Simulation summary

crystal & space group & system & theory & remark & result \\
\hline
FePdNi & Imm2 & - & EAM (force field) & - & mean atomic volume 12.6 A^3/atom \\
Co$_{4}$Ni$_{3}$Pt & P2/m & - & PBEsol & - & crystallographic density D$_{x}$ 11.34 g/cc; mean NN distance 2.448 angstrom; cell length a 4.343 angstrom; lattice parameter b 2.524 angstrom; c 8.237 angstrom; β (conventional cell) 100.0 deg \\
YCrPd$_{6}$ & P4/mmm & - & HSE12s & not the ground state & total magnetic moment per atom 0.48 μ_B/atom \\
C4H9NO4Se & Pc & at 2 GPa & HISS & - & theoretical minimum direct band gap 5.790 eV; directionally averaged hole effective mass (harmonic mean) 1.760 mₑ \\
VIrRhCo & Pmmm & - & PBEsol & - & bulk modulus B$_{0}$ 304 GPa \\
MgAl$_{2}$SnO$_{6}$ & P$\bar{3}$m1 & at 4.5 GPa & SCAN+rVV10 & - & theoretical minimum direct band gap 0.507 eV \\
SrCaPd2Al4Si2 & C2 & +1.2% biaxial strain in the (100) plane & r²SCAN+rVV10+SOC & - & DOS within ~0.2 eV of E$_{F}$ 0.266 states/eV per atom \\
HfMo$_{8}$ & I4/mmm & - & r2SCAN & - & C$_{33}$ 451.7 GPa; C$_{44}$ 96.91 GPa; Poisson's ratio (Voigt–Reuss–Hill average) 0.298; polycrystalline longitudinal elastic wave velocity v$_{l}$ 6.057 km s⁻¹; isotropic aggregate V$_{S}$ 3.251 km s⁻¹; θ$_{D}$ from elastic constants 427.7 K \\